DFT results

At the DFT (r2SCAN) level, tetragonal BaAuAl2Sn (space group No. 107) shows an electric field gradient (EFG) Vzz at gold nuclei of 6.06 ×10²¹ V/m² and an asymmetry parameter of the electric field gradient at Au of 0.00.